{"compound": "Be2 Er1 Rh3", "space_group": "Imma, No. 74", "method": "GGA-PBEsol", "bulk modulus [GPa]": 168}
{"compound": "Li3Cd3Ga2Nb4O8", "space_group": "P-3m1", "method": "r²SCAN", "magnetic moment per atom [μB/atom]": 0.0}
{"compound": "Bi1 K1 Pt1", "space_group": "Cmcm, No. 63", "method": "r2SCAN+rVV10", "calculated energy band gap [eV]": 0.0}
{"compound": "Ti3Au4C2", "space_group": "P63/mmc", "method": "r²SCAN", "atomic volume [Å³ per atom]": 15}